At the DFT-HSE06 level, a rhodium substitutional on magnesium in antifluorite Mg2Ge (doped with 6.25% rhodium) (remark: doubtful) shows a net spin moment of the cell of 0.250 μB and a largest spin moment on one atom of 0.148 μB. According to DFT-PBEsol, a gold substitutional on scandium in perovskite YScO3 (on 1 of 8 sublattice sites) has a net spin moment of the cell of 2 μB and a largest spin moment on one atom of 0.850 μB. At the DFT-r2SCAN level, Si substituting for Zn in ZnGeO3 [Pnma] (1 in 8) (remark: doubtful: the moment doesn't fit the electron count, so bands are partly filled on this k-mesh) shows a net spin moment of the cell of 0.667 μB and a largest spin moment on one atom of 0.189 μB. At the HSEsol level, a neutral nitrogen interstitial defect in titanium vanadium telluride (Ti3VTe8) [R-3m, #166] (supercell size: 24 atoms) shows a net spin moment of the cell of 3.256 μB and a largest spin moment on one atom of 1.892 μB. According to DFT-HSE06, a selenium substitutional on iodine (next to 2 Ga, 3 K and 1 Na) in potassium sodium gallium iodide (K2NaGaI4) [P2/m, #10] (doped with 25% selenium) (remark: doubtful) has a net spin moment of the cell of 0.333 μB and a largest spin moment on one atom of 0.117 μB. According to DFT-PBEsol, a neutral P vacancy (site 1 of 3) in Ga8P3As5 [Cm] (32-atom cell) (remark: doubtful) has a net spin moment of the cell of 0.325 μB and a largest spin moment on one atom of 0.039 μB. At the HSEsol level, a mercury substitutional on indium (site 2 of 4) in In4AlP2As3 [Cm, #8] (on 1 of 12 sublattice sites) (remark: doubtful: a missing or small moment may come from starting with too little spin, or none) shows a net spin moment of the cell of 0.000 μB and a largest spin moment on one atom of 0.000 μB. According to r²SCAN+D3(BJ)-ATM, a cesium substitutional on barium in NaCl-type BaO (on 1 of 27 sublattice sites) has a net spin moment of the cell of 0.942 μB and a largest spin moment on one atom of 0.161 μB. At the DFT-PBEsol level, a neutral copper self-interstitial in barium copper gold oxide (Ba2CuAuO4) [P4/mmm, #123] (supercell size: 32 atoms) (remark: doubtful) shows a net spin moment of the cell of 0.000 μB. At the MS1 level, a neutral Se-on-Na antisite in NaAlSe2 [C2/m] (48-atom cell) shows a net spin moment of the cell of 1 μB and a largest spin moment on one atom of 0.380 μB. At the TASK level, a neutral Sr vacancy in Sr2TlSbO6 [R-3] (30-atom cell) shows a net spin moment of the cell of 1.996 μB and a largest spin moment on one atom of 0.307 μB. According to SCAN+rVV10, a neutral antimony vacancy (site 1 of 3) in Al5P2Sb3 [R3m, #160] (supercell size: 70 atoms) (remark: doubtful: the moment doesn't fit the electron count, so bands are partly filled on this k-mesh) has a net spin moment of the cell of 0.752 μB and a largest spin moment on one atom of 0.047 μB. According to DFT (LDA), a rhodium substitutional on tin in rutile SnO2 (on 1 of 16 sublattice sites) has a net spin moment of the cell of 1 μB and a largest spin moment on one atom of 0.568 μB. According to DFT-PBEsol, Ca substituting for La in LaMnF5 [C2/c] (1 in 4) (remark: not the ground state) has a net spin moment of the cell of 19 μB and a largest spin moment on one atom of 4.048 μB. At the MS-PBEl level, a bismuth substitutional on strontium in strontium calcium oxide (SrCa3O4) [Pm-3m, #221] (on 1 of 4 sublattice sites) (remark: doubtful: the moment doesn't fit the electron count, so bands are partly filled on this k-mesh) shows a net spin moment of the cell of 0.778 μB and a largest spin moment on one atom of 0.024 μB. According to r²SCAN+D3(BJ), an iodine substitutional on sulfur (site 2 of 2) in rhombohedral MoS2 (on 1 of 32 sublattice sites) has a net spin moment of the cell of 1 μB and a largest spin moment on one atom of 0.218 μB. At the LDA+U level, a neutral nickel self-interstitial in barium nickel oxide (Ba4NiO6) [R-3c, #167] (supercell size: 44 atoms) shows a net spin moment of the cell of 4 μB and a largest spin moment on one atom of 1.501 μB. At the PBEsol+U level, Ru substituting for Ta in Ta2O5 [Cmmm] (1 in 8) shows a net spin moment of the cell of 3 μB. According to DFT-r2SCAN, a tellurium substitutional on bromine in Cs2NiBrCl5 [I4mm, #107] (on 1 of 4 sublattice sites) has a net spin moment of the cell of 3 μB and a largest spin moment on one atom of 0.836 μB. According to DFT-r2SCAN, neutral antisite magnesium on the scandium sublattice (site 1 of 2) in Mg3Sc2SiO8 [Cm, #8] (supercell size: 28 atoms) has a net spin moment of the cell of 1 μB and a largest spin moment on one atom of 0.364 μB. At the r²SCAN+D3(BJ)-ATM level, a neutral aluminum vacancy in YAlCO [R-3m, #166] (supercell size: 32 atoms) shows a net spin moment of the cell of 1 μB and a largest spin moment on one atom of 0.234 μB. At the DFT-r2SCAN level, Na substituting for Mg in Mg2AgAlS4 [I-42m] (1 in 10) shows a net spin moment of the cell of 1 μB and a largest spin moment on one atom of 0.065 μB. According to DFT-r2SCAN, neutral antisite vanadium on the iron sublattice in iron vanadium oxide (FeVO4) [I-4m2, #119] (supercell size: 24 atoms) (remark: doubtful: the moment doesn't fit the electron count, so bands are partly filled on this k-mesh) has a net spin moment of the cell of 4.486 μB and a largest spin moment on one atom of 3.726 μB. At the TM level, Cd substituting for Al (site 1 of 2) in In3AlAs4 [Pm] (1 in 4) (remark: doubtful) shows a net spin moment of the cell of 0.250 μB and a largest spin moment on one atom of 0.040 μB.